Simulation summary

Compound & Space group & System & Method & Remark & Result & measured \\
\hline
GaSb, doped with 10^19.62 cm⁻³ Be, grown at 600 °C with anion share 0.5 & - & - & VASP (PBEsol) & - & log10 of the holes per cm³ 19.66; log10 of the compensating charge per cm³ 14.32; supersaturation -0.312 eV & - \\
orthorhombic perovskite scandium aluminate & - & compare: mixture & RPBE against the same mixture & - & energy in RPBE above the mixture of its competing phases 44 meV per atom & - \\
Pd$_2$Cu$_5$ & P6/mmm & (10$\bar{1}$0) slab & PBE & - & surface energy 1.26 J/m² & - \\
4H-SiC, doped with 10^18.3 cm⁻³ Al, grown at 1700 °C with anion share 1 and 10^−1 bar of hydrogen, annealed at 1200 °C & - & - & VASP (PBEsol with hybrid band edges) & hydrogen from H2 or its compound with the anion, whichever gives it the lower chemical potential & log10 of the holes per cm³ 16.09; acceptor level 0.354 eV; log10 of the compensating charge per cm³ 13.82; log10 of the solubility per cm³ 19.64; supersaturation -0.941 eV & - \\
TlCl3 & C2/m & - & r²SCAN+rVV10 & - & formation energy -0.94 eV per atom & formation enthalpy = -0.8164 eV/atom (298.15 K) \\
TaO(AsO$_4$) & Pca2$_1$ & - & r2SCAN & - & electronic permittivity 3.62; lowest optical vibration at Γ 37 cm⁻¹; highest vibration at Γ, with the longitudinal shift 1063 cm⁻¹ & - \\
MoSe$_2$–WSe$_2$ alloy (40% WSe$_2$) doped with Nb to 10^20.5 cm⁻³ and grown at 1100 °C at anion share 0.65 & - & - & HSE06 defect energies with mass action & - & log10 of the holes per cm³ 20.50; log10 of the solubility per cm³ 20.98; supersaturation -0.315 eV & - \\
marcasite FeS2 & Pnnm & - & r²SCAN+rVV10 & - & density 4.97 g/cm³; energy above competing phases -141 meV/atom; cohesive energy 4.26 eV/atom & density = 4.89 g/cm³ (marcasite), cohesive energy = 3.92 eV per atom (marcasite) \\
actinium trichloride & P6$_3$/m & - & r2SCAN & - & density 4.71 g/cm³; energy above competing phases -1463 meV/atom; cohesive energy 4.74 eV/atom & density = 4.81 g/cm³ (hexagonal, 293 K) \\
CaLa$_2$TiO$_6$ & P2$_1$/c & - & r2SCAN & - & magnetic moment 0.00 μB per atom & - \\
Er$_2$Rh$_3$Ge & R$\bar{3}$m & (01$\bar{1}$2) slab & RPBE & - & adsorption energy of H by RPBE -0.83 eV; adsorption energy of CH3 by RPBE 0.64 eV; adsorption energy of H less that of CH3 by RPBE -1.47 eV & - \\
Zr$_2$CoAg$_2$ & I4/mmm & - & r2SCAN & - & largest atomic moment 1.76 μB; magnetisation 0.00 T; size of the spin polarisation at Fermi level 0.0 %; lead of parallel spins over the best other order -28 meV per magnetic atom & - \\
BaCa(NO$_3$)$_4$ & I$\bar{4}$ & - & r²SCAN+U, scaled to measurement & - & energy of Mn²⁺'s emission from r2SCAN+U 2.09 eV & - \\
SrCdZnF$_6$ & Aea2 & - & r2SCAN & - & magnetic moment 0.00 μB per atom & - \\
Sc$_2$Hf$_9$N$_{12}$ & R$\bar{3}$m & (0001) slab & r2SCAN & - & surface energy 0.20 J/m² & - \\
high-temperature monoclinic bismuth(III) phosphate & - & - & r²SCAN+rVV10 & - & formation energy -2.14 eV per atom & BiPO4 (monoclinic, P21/c): formation enthalpy = -1173 kJ/mol \\
LaIr$_2$B$_2$ & Fddd & - & PBE & - & calculated band gap 0.00 eV & - \\
ZnTe, doped with 10^15.87 cm⁻³ Li, grown at 1000 °C with anion share 0.95 & - & - & VASP (PBEsol) & - & log10 of the holes per cm³ 19.44; acceptor level 0.0447 eV; supersaturation -1.45 eV & - \\
−1%-strained cubic SiC(111) with its carbon face terminated by equal fractions of CN, fluorine and phosphorus & - & - & PBEsol & - & grafting energy 0.596 eV per site & - \\
CaC$_6$ & P6$_3$/mmc & no spin & r²SCAN+rVV10 & - & density 2.59 g/cm³; cohesive energy 7.00 eV/atom; states at Fermi level 0.21 per eV per atom & - \\
AcIrSi & I4$_1$md & (112) slab & r2SCAN & - & surface energy 1.01 J/m² & - \\
BaSrIr & F$\bar{4}$3m & - & PBE & - & volume 33.5 Å³ per atom & - \\
potassium hexafluorobromate & R$\bar{3}$m & - & r2SCAN & - & calculated band gap 4.08 eV & - \\
HgU$_2$O$_7$ & C2/m & (11$\bar{1}$) slab & r²SCAN+rVV10 & - & surface energy 0.66 J/m² & - \\